Simulation summary

Q: What does SevenNet-l3i5 (machine-learned potential) give for scheelite-type potassium pertechnetate (0 0 1) (6.3 Å film)?
A: The specific surface energy is 0.15 J/m2.

Q: What does SevenNet-0 (machine-learned potential) give for GdSr₂O₄ (1 0 0) (space group Pbam) (6.1 Å film)?
A: The specific surface energy is 1.02 J/m2.

Task: estimate the DFT (LDA) result for the (11-20) surface of Ca2SnTe3 (space group P-3m1) (11.1 Å film) (remark: doubtful: it includes the strain energy of another functional's geometry).
Answer: specific surface energy 0.66 J/m2

Q: What does DFT-PBEsol give for TiY₈ (1 0 1) (space group I4/mmm) (8.8 Å film)?
A: The specific surface energy is 1.13 J/m2.